| compound | case | theory | remark | result |
|---|---|---|---|---|
| surface-hydroxylated m-ZrO$_{2}$(-111) (4.5 OH_br/nm²) | surface Zr atom (bonded to 6 O, and to Cl of the adsorbate; 1.5 Å below the adsorbate-free surface's top heavy atom; one of 2 alike) beside the adsorbed product of the step O-H* + HfCl4 → O-HfCl3* + HCl, adsorption density 0.75 nm⁻² | PBEsol ΔSCF on r2SCAN+rVV10 geometries | its lab check passed, but had no case like this; the product may have lower forms; less sure for a transition metal in a compound | XPS chemical shift of Zr 3d5/2 from the substrate component -0.14 eV |
| SiO$_{2}$(101) (α-cristobalite, single SiOH: 4.9 nm⁻²) | Zr atom (in C9H17N2O3Zr; bonded to 2 N and 5 C, and to O of the surface) of the adsorbed product of the step O-Zr(C5H5)(NMe2)2* + O3 → O-Zr(C5H5)(NMe2)(NMeCH2-OOOH)* (earlier: ZrCp(NMe2)3 binds at O-H and loses NMe2 as HNMe2), adsorption density 0.61 nm⁻² | r2SCAN ΔSCF on r2SCAN+rVV10 geometries | not checked against measurements; the product may have lower forms; less sure for a transition metal in a compound | core-level Zr 3d5/2 binding-energy shift (relative to Zr bonded to 3 N and 5 C in gaseous ZrCp(NMe2)3) 1.35 eV; initial-state part of the Zr 3d5/2 shift (relative to Zr bonded to 3 N and 5 C in gaseous ZrCp(NMe2)3) 1.79 eV; final-state (screening) part of the Zr 3d5/2 shift (relative to Zr bonded to 3 N and 5 C in gaseous ZrCp(NMe2)3) -0.44 eV |